Simulation summary

Cu₂HfSSe₂ (C2/m), (0 0 1)-oriented surface, 19.9 Å thin film | HISS | IP 5.29 eV
Ba₂Ag₂S₂Se (C2/m), (0 0 1)-oriented surface, 5.9 Å thin film | HSE06 hybrid DFT | theoretical E_gap 2.50 eV
TiAuZn2 (Fm-3m), neutral Au-on-Zn antisite, 32-atom cell | r2SCAN meta-GGA | average DOS within approximately ±0.4 eV of the Fermi level 0.710 states/eV per atom
Sc₆InS₄ (P2₁/m), neutral In interstitial, 44-atom simulation cell, with respect to the elemental phases | MACE-MPA-0 (machine-learned potential) | defect formation energy 3.16 eV
YScCuS₂Te₂O₁₄ (P1) | HSE06 hybrid DFT (remark: doubtful: it includes the strain energy of another functional's geometry) | mixing energy relative to Y₂CuS₂Te₂O₁₄ and Sc₂CuS₂Te₂O₁₄ in the P1̄ structure 25.87 meV per atom
PtAg₃Zn₄ (P4/mmm), (1 1 0)-oriented surface, 10.2 Å thin film | DFT-LDA (remark: doubtful) | average DOS within approximately ±0.2 eV of the Fermi level 0.372 states/eV per atom
Ir2AlInO8 (P-1) | revTPSS (remark: doubtful: it includes the strain energy of another functional's geometry) | E_form -1.28 eV/atom
Rh₂NiGe (Fm3̄m), (1 1 0)-oriented surface, 4.2 Å thin film | vdW-DF-C09 | average DOS within approximately ±0.2 eV of the Fermi level 1.445 states/eV per atom | maximum spin magnetic moment on a single atom 0.809 μB
Y2Si2O7 (P21/m) | OFR2 | theoretical largest energy gap near the Fermi level 5.351 eV | theoretical HOMO-LUMO gap 5.351 eV
FeCoSn₄ (I422), (1 0 0)-oriented surface, 12.6 Å thin film | DFT (PBEsol) | surface energy 1.08 J/m²
BaMgAgGa (R3m), (112̄0)-oriented surface, 7.0 Å thin film | r2SCAN meta-GGA (remark: doubtful: it includes the strain energy of another functional's geometry) | surface energy 0.68 J/m²
AuAsTe, (010) slab, ≈8-Å-thick layer with the outermost As substituted by Bi, indices in the ordered crystal's lattice basis | DFT (PBEsol) | average DOS within approximately ±0.2 eV of the Fermi level 0.400 states/eV per atom
ScGa4AlN6 (P3m1), neutral Sc-on-Ga antisite (site 1 of 4), 36-atom cell, from the pure elements | HSE06 hybrid DFT | defect formation energy -2.14 eV
TiMnIrZn (F4̄3m) | DFT (PBEsol) | lowest Γ-point phonon frequency excluding acoustic modes (imaginary reported as negative) 174.4 cm^-1
In₃SeF₇ (P3m1) | rVV10 (remark: doubtful) | hole effective mass (harmonic mean over directions) 2.946 m_e
CuAs₂Se (P3m1) | rVV10 | V/N 22.5 Å³ per atom
Y₉Al₃N₂ (P3̄m1), neutral N interstitial, 28-atom simulation cell, with respect to the elemental phases | DFT-LDA (remark: doubtful: it includes the strain energy of another functional's geometry) | defect formation energy -5.16 eV
Si₃CGe₂ (P3m1) | r2SCAN meta-GGA | E_form 0.32 eV/atom
Ti₄CoGe₃ (I4/mcm) | DFT-LDA | average DOS within approximately ±0.4 eV of the Fermi level 1.052 states/eV per atom
Y₂GeAs, (010) slab, ≈11-Å-thick layer with the outermost Y substituted by Sc, indices in the ordered crystal's lattice basis | HLE17 (remark: doubtful: the run may have ended in a false, metastable or unconverged electronic or spin state) | average DOS within approximately ±0.2 eV of the Fermi level 0.522 states/eV per atom
B1 niobium carbide, Pt incorporated on the Nb sublattice, 1-in-27 replacement | r2SCAN meta-GGA (remark: doubtful) | energy of substitution 5.04 eV
MgZr₃Pt₂PdAl₂ (Amm2), (0 1 0)-oriented surface, 6.2 Å thin film | DFT (PBEsol) | work function Φ 3.78 eV
Y2ScNiCu2Al3 (Amm2), neutral Al interstitial, 36-atom cell | r2SCAN meta-GGA | average DOS within approximately ±0.4 eV of the Fermi level 0.571 states/eV per atom
cubic tantalum carbide, (0 0 1)-oriented surface, 4.4 Å thin film | r2SCAN+rVV10 (remark: doubtful: it includes the strain energy of another functional's geometry) | surface energy 2.12 J/m² [measured: TaC (phase not stated): mean surface energy = 1.29 J/m² (1373 K)]